r2SCAN+rVV10 gives Ta_3 cluster on monolayer MoSe₂ (unreacted adsorbed state) (remark: this method missed its lab check; rests on an intact structure that is metastable against reacting with the surface) a relative energy of the upright or heaped isomer with respect to the flat-lying isomer of 1.08 eV.

r2SCAN+rVV10//rev-vdW-DF2 gives SiHI₂ adsorbed at 2.9 PF₃ nm⁻² precoverage on the Ni-terminated δ-Ni₂Si(100) surface (axes b<a<c) (1.05 nm² of surface per periodic cell) (remark: the same calculation in rev-vdW-DF2 missed its lab check on clean surfaces; the layer rearranges into a higher form than its reference, and a lower one may exist; an adsorbed state may be short-lived) a shift in adsorption energy vs. the clean surface (positive if weaker) of 0.63 eV.

ωB97M-V//ωB97X-D3(BJ) gives the gas-phase dissociative ionization e⁻ + ZrF2(NMe2) → ZrF2 + NMe2⁺ (rearranged) + 2 e⁻ (remark: not checked against measurements; a ground state's spin is unsure) a thermochemical onset at 0 K of 9.87 eV.

LAK on r2SCAN geometries gives a Ga atom (bonded to 4 O; 3.69 Å from the defect) at an O vacancy (charge +2; the missing O was bonded to 2 In and 2 Zn; nearest metals Zn at 2.1 Å, In at 2.3 Å, In at 2.3 Å, Zn at 2.4 Å and Zn at 3.5 Å) in amorphous indium gallium zinc oxide with an atomic ratio of In:Ga:Zn = 2:1:3 (remark: such values missed their lab check; a learned potential made the glass; the sign means little, as η is near 1) a nuclear quadrupole coupling constant C_Q of ⁷¹Ga of 11.4 MHz.

rev-vdW-DF2//r2SCAN+rVV10 gives NMe3 adsorbed on Si(111), with one H on each top Si atom (molecular adsorbate, areal density 0.87 nm⁻²) (remark: not checked against measurements) an energy of adsorption, negative when adsorption is favorable of -0.31 eV.

r²SCAN predicts that S trapped at a vacancy of Zr in ZrN (Fm-3m) (S next to 1 N) (remark: not checked against measurements; the lowest interstitial has a host atom off its site, which may take a high barrier to reach; in the undisturbed crystal it would dissolve less, bind to vacancies much more strongly and perhaps move faster; the small cell strains the interstitial, raising its energy) has a vacancy trapping energy of interstitial sulfur neglecting zero-point energy (positive when trapping is favorable) of 1.75 eV and an E_bind(S_i–vacancy) incl. ZPE (attraction positive) of 1.77 eV.

transition-state theory on RPBE with r2SCAN+rVV10's prefactor gives a single Fe adatom at a close-packed step of Cu(100) (remark: the same calculation in r2SCAN+rVV10 missed its lab check on barriers; the prefactor is assumed, and may be tenfold off) an exchange rate per path for step descent at 25 °C of 690000 s⁻¹, an exchange rate per path for step descent at 100 °C of 1.6e+07 s⁻¹, an exchange rate per path for step descent at 250 °C of 5.5e+08 s⁻¹ and an exchange rate per path for step descent at 400 °C of 4e+09 s⁻¹.

optB88-vdW//rev-vdW-DF2 gives Rh(Me-amd)(CO)2 adsorbed on Rh(111) precovered with 15.9 Zn per nm² (1.57 nm² cell, Me-amd: N,N'-dimethylacetamidinate) (remark: the same calculation in rev-vdW-DF2 missed its lab check on clean surfaces) an Ead (negative = bound) of -1.45 eV.

r²SCAN gives a Zn atom (bonded to 4 O at 1.96 to 2.04 Å) (the lower in coupling of 2 such) in amorphous Ga-Zn oxide (Ga:Zn = 1:5) (defect-free, quenched sample 5) (remark: such values missed their lab check; a learned potential made the glass) a ⁶⁷Zn quadrupolar coupling constant C_Q of 25.4 MHz and an electric field gradient asymmetry parameter of 0.72.

r²SCAN predicts that an H atom (neighbours In at 1.80 Å (which has 4 O), In at 1.93 Å (5 O); nearest O at 2.55 and 2.72 Å) at interstitial H (charge -1; as H on metal; nearest metals In at 1.8 Å, In at 1.9 Å, Zn at 2.8 Å, Ga at 2.9 Å and Zn at 3.2 Å) in amorphous indium gallium zinc oxide with an atomic ratio of In:Ga:Zn = 5:1:3 (remark: such values missed their lab check, which had only other elements; a learned potential made the glass; usually not the lowest form at this charge) has a ²H NMR quadrupolar coupling parameter C_Q of 0.070 MHz and an electric field gradient asymmetry parameter of 0.18.

G0W0@ωB97X-D3(BJ)//ωB97X-D3(BJ) gives gaseous Pd(NH2)(acac) (name: (acetylacetonato)(amido)palladium) (remark: not checked against measurements) a binding energy of occupied level 19, counted from the highest, with levels of like energy grouped of 22.7 eV, a binding energy of occupied level 20, counted from the highest, with levels of like energy grouped of 24.0 eV, a binding energy of occupied level 21, counted from the highest, with levels of like energy grouped of 24.7 eV, a binding energy of occupied level 22, counted from the highest, with levels of like energy grouped of 25.4 eV and a binding energy of occupied level 23, counted from the highest, with levels of like energy grouped of 31.6 eV.

PBEsol ΔSCF on r2SCAN geometries gives vanadium at the lanthanum position in A-type lanthanum(III) oxide (charge +2, atom: O with 1 V at 1.74 Å and 3 La at 2.48 Å, 1.7 Å from the defect) (remark: such values missed their lab check) a ΔEB(O 1s) relative to the same site in the perfect lattice of 2.01 eV and an O 1s BE shift referenced to the mean over O sites in the pristine host of 2.14 eV.

RPBE//rev-vdW-DF2 predicts that CH₃C(CH₂)N* dissociation to CH₃CN* and CH₂* on Si-precovered, Si-terminated CoSi₂(111) (16.1 added atoms/nm²) (1.12 nm² of surface per periodic cell) (remark: not checked against measurements) has a ΔrE for separately adsorbed species of 1.38 eV.

RPBE//r2SCAN+rVV10 predicts that a neutral S atom on Si's site in clean Si(001)-2×1, with its top layer of Ge (2.36 nm² cell) (remark: r2SCAN+rVV10 missed its lab check; its electronic state is in doubt; may include the trapping of the dopant's carrier; the dopant has lost some of that site's bonds) has a ΔE_seg (L9 → L6), <0 favourable of -0.08 eV.

r2SCAN-D4//ωB97X-D3(BJ) predicts that the gas-phase abstraction HfI4 + SiCl3 → HfI3 + SiCl3I (remark: the same calculation in ωB97M-V missed its lab check on transition metals' reaction enthalpies; strong spin-orbit coupling is left out) has a ΔH_rxn at 298 K of 57.2 kJ mol⁻¹.

DD-PBE0 on HSE06 geometries predicts that silver at the gallium position in gallium(III) nitride (charge 0, spin 1, about Cs symmetry, nucleus: Ga with 4 N at 1.92 to 1.95 Å, 3.85 Å from the atom with the most spin, mean of 2 alike) has a ⁶⁹Ga quadrupole coupling constant of -8.10 MHz and a Voronoi spin population of the atom of 0.005 electrons.